1. a free-standing (100) film of 6 cation layers cut from polar orthorhombic (Pca21) Hf0.5Zr0.5O2, polar axis c, Hf and Zr in alternate planes, 1×2 cell, bare, doped with 1 Sr for Hf and 1 O vacancy per 51 Å² cell, dopants in the second cation layer at the face with the lower vacuum level before doping: r2SCAN+rVV10 (remark: not checked against measurements; includes a lasting rearrangement of the host) ECN_av(Sr) 6.3, average Sr bond length 2.477 Å, mean Sr Bader charge 1.60 e, d_min(Sr–V_O) 1.54 Å, average change in bond vectors far from the dopants 0.03 Å